Co1 Fe1 Mn2 (space group Pmm2, #25), uniaxially strained by +1% along [001]
functional: DFT-PBEsol
remark: doubtful
electronic density of states near the Fermi level (within about 0.2 eV): 1.107 states/eV per atom
average band velocity magnitude at EF: 2.826 10⁵ m/s
strain energy per atom: 1.452 meV/atom
σ (uniaxial, tension positive): 4.477 GPa

Mo3 S8 W1 (space group Cm, #8), under uniaxial strain of +2% in the [010] direction, other dimensions fixed
functional: HSE06@PBE
theoretical min. direct gap: 1.802 eV

Cd2 Cl1 I3 (space group R3̄m, #166), (0001) in-plane biaxial strain of +1.6%
functional: PBE+D3(BJ)
theoretical energy band gap: 1.90 eV

O4 Sn1 Zr1 (space group I4̄m2, #119)
functional: GW (G0W0 from PBE)
theoretical energy band gap: 4.89 eV